Computed values

According to HSE06+D3, LaBi₂Te₂I₅ (P2₁/m) has a theoretical band gap of 1.26 eV.